First-principles data

When Ag3CuF6 [P21/c] is calculated with r2SCAN, the energy of formation is -1.45 eV per atom.

When cubic Fe3MnSr4O12 [No. 229] is calculated with r²SCAN+U, the energy of formation is -2.30 eV per atom.